TiNb3B4 (space group Cm, no. 8)
functional: r²SCAN+SOC
density of states within about 0.2 eV of the Fermi energy: 0.268 states/eV per atom

D022 VNi3, -0.75% biaxial strain in the (001) plane
functional: r²SCAN
density of states within about 0.2 eV of the Fermi energy: 0.627 states/eV per atom
mean Fermi velocity ⟨v_F⟩: 2.916 10⁵ m/s
E_strained − E_unstrained: 1.354 meV per atom
mean in-plane normal stress in the tension-positive convention: -2.572 GPa

SbB3P2As2 (space group P3m1, no. 156), on the lattice of AlB3P2As2
functional: r²SCAN
density of states within about 0.2 eV of the Fermi energy: 0.320 states/eV per atom

TiAs (space group P63/mmc, no. 194), at 2.5 GPa
functional: LAK
density of states within about 0.2 eV of the Fermi energy: 0.447 states/eV per atom

Nb2AlSiGe (space group Imm2, no. 44)
functional: GGA-PBEsol
density of states within about 0.2 eV of the Fermi energy: 0.458 states/eV per atom
G_VRH: 85.12 GPa
Young's modulus (Voigt–Reuss–Hill average): 217.0 GPa
Voigt-Reuss-Hill Poisson ratio ν_VRH: 0.275
polycrystalline longitudinal sound velocity: 6.424 km s⁻¹
shear sound speed (polycrystalline): 3.581 km s⁻¹

inverse Heusler Mn2FeAl (space group F-43m, no. 216), on the lattice of Mn2FeGa
functional: GGA-PBEsol
remark: doubtful
density of states within about 0.2 eV of the Fermi energy: 1.144 states/eV per atom
mean Fermi velocity ⟨v_F⟩: 1.125 10⁵ m/s
degree of spin polarisation around E_F: 92.21 %
max. atomic spin moment m_s: 2.349 μ_B

Nb8Tl (space group Fmmm, no. 69), on the lattice of Nb8Al
functional: optB86b-vdW
density of states within about 0.2 eV of the Fermi energy: 0.906 states/eV per atom

CoPt (space group P4/nmm, no. 129)
functional: GGA-PBEsol
density of states within about 0.2 eV of the Fermi energy: 0.965 states/eV per atom
mean Fermi velocity ⟨v_F⟩: 3.919 10⁵ m/s
degree of spin polarisation around E_F: -45.82 %
G_VRH: 116.1 GPa
Young's modulus (Voigt–Reuss–Hill average): 303.0 GPa
c11: 479.6 GPa
experimental value: CoPt (phase not stated): Young's modulus 196.13 GPa (tempered after quenching, partly ordered)